compound, system, theory, remark, result
aqueous-phase scission of the silicon–nitrogen bond in SiF3-NHCH3 (a molecular model for SiCN) by the OH⁻ ion, "3 additional explicit water molecules, 1 M etchant, associative mechanism", DLPNO-CCSD(T)/CBS//B3LYP-D4 plus ωB97M-V/SMD solvation, this method missed its lab check, "Gibbs energy of the fourth transition state relative to the separated reactants (Si-N breaks, 25 °C) -58.3 kJ/mol; Gibbs energy of the product complex relative to the separated reactants (25 °C) -106.8 kJ/mol"
silicon nitride wet-etch step in which H2O cleaves the Si-N bond of the model cluster Si(NH2)2(OH)-NHSiH3 in aqueous solution, "associative route in pure H₂O, 2 explicit waters in addition to the reactants", LC-ωPBE-D3(BJ)/SMD//B3LYP-D4, this method missed its lab check, "Gibbs energy of the fourth transition state relative to the separated reactants (Si-N breaks, 25 °C) 35.3 kJ/mol; Gibbs energy of the product complex relative to the separated reactants (25 °C) -31.3 kJ/mol"
reaction of the silicon oxynitride model cluster SiF3-OSi(NH2)3 with H3PO4 in water to break the Si–O bond, "3 additional explicit water molecules, 1 M etchant, associative mechanism", r2SCAN-D4/SMD//B3LYP-D4, this method missed its lab check, "Gibbs energy of the fourth transition state relative to the separated reactants (H transfer, 25 °C) -21.4 kJ/mol; Gibbs energy of the fourth intermediate relative to the separated reactants (adduct, 25 °C) -21.4 kJ/mol; Gibbs energy of the fifth transition state relative to the separated reactants (Si-O breaks, 25 °C) -13.7 kJ/mol; Gibbs energy of the product complex relative to the separated reactants (25 °C) -37.6 kJ/mol"
silicon nitride wet-etch step in which H2O cleaves the Si-N bond of the model cluster SiF3-NHSi(OH)3 in aqueous solution, "associative route in pure H₂O, 3 explicit waters in addition to the reactants", PBE0-D3(BJ)/SMD//B3LYP-D4, "this method missed its lab check; no saddle was found, so a constrained structure stands in for it", "Gibbs energy of the fourth transition state relative to the separated reactants (Si-N breaks, 25 °C) -14.9 kJ/mol"
aqueous reaction of HF with SiF3–NHSiH3 (a molecular model of silicon nitride) to cleave the Si–N linkage, "1 further explicit water, etchant at 1 mol/L, associative path", ωB97M-V/C-PCM//B3LYP-D4, "this method missed its lab check; no saddle was found, so a constrained structure stands in for it", "Gibbs energy of the fourth transition state relative to the separated reactants (Si-N breaks, 25 °C) 10.1 kJ/mol"
reaction of aqueous HF plus H3O⁺ that breaks the Ge–N bond in a GeF3-NH2 cluster representing the oxidized surface of germanium nitride, "3 more waters included explicitly, 1 mol dm⁻³ etchant with its components already associated, proceeds associatively", LC-ωPBE-D3(BJ)/SMD//B3LYP-D4, this method missed its lab check, "Gibbs energy of the fourth transition state relative to the separated reactants (Ge-N breaks and H transfer, 25 °C) 17.5 kJ/mol; Gibbs energy of the product complex relative to the separated reactants (25 °C) -111.5 kJ/mol"
the aqueous cleavage of the Si-N bond of Si(NH2)F2-N(SiH3)2 (a cluster model of silicon nitride) by OH⁻ with N(CH3)4⁺, "3 further explicit waters, etchant at 1 mol/L, its parts already together, associative path", r2SCAN-D4/SMD//B3LYP-D4, this method missed its lab check, "Gibbs energy of the fourth transition state relative to the separated reactants (Si-N breaks, 25 °C) -1.6 kJ/mol; Gibbs energy of the product complex relative to the separated reactants (25 °C) -76.3 kJ/mol"
"hydrolysis of Si-O in SiF3-OH by water with H3PO4 assisting, in aqueous solution", "3 additional explicit water molecules, 1 M etchant, associative mechanism", ωB97M-V/SMD//B3LYP-D4, this method missed its lab check, "Gibbs energy of the fourth transition state relative to the separated reactants (Si-O breaks, 25 °C) 27.5 kJ/mol; Gibbs energy of the product complex relative to the separated reactants (25 °C) 10.0 kJ/mol"
"aqueous reaction Si(NH2)2(OH)-N(SiH3)2 + H2F3⁻ (Si–N scission, SiN_x cluster model)", "3 additional explicit water molecules, 1 M etchant, associative mechanism", r2SCAN-D4/SMD//B3LYP-D4, "this method missed its lab check; in ωB97M-V/SMD it lies below a neighboring minimum, so is no barrier from that side", "Gibbs energy of the fourth transition state relative to the separated reactants (H transfer, 25 °C) -24.9 kJ/mol; Gibbs energy of the fifth transition state relative to the separated reactants (H transfer, 25 °C) -22.5 kJ/mol"
Si–N bond cleavage in SiF3-N(CH3)2 (a cluster model of SiCN) by H3PO4 in aqueous solution, "3 additional explicit water molecules, 1 M etchant, associative mechanism", ωB97M-V/SMD//B3LYP-D4, "this method missed its lab check; no saddle was found, so a constrained structure stands in for it", "Gibbs energy of the fourth transition state relative to the separated reactants (Si-N breaks, 25 °C) 2.2 kJ/mol"
Si-O bond-breaking step in wet etching of Zr silicate by aqueous HF (cluster model SiF3-OZr(OH)3), "3 additional explicit water molecules, 1 M etchant, associative mechanism", LC-ωPBE-D3(BJ)/SMD//B3LYP-D4, "this method missed its lab check; in ωB97M-V/SMD it lies below a neighboring minimum, so is no barrier from that side; includes the metal's uptake of water; the metal may hold too few waters; forms with a further bridge, which can be much lower, were left out", "Gibbs energy of the fourth transition state relative to the separated reactants (H transfer, 25 °C) -54.7 kJ/mol"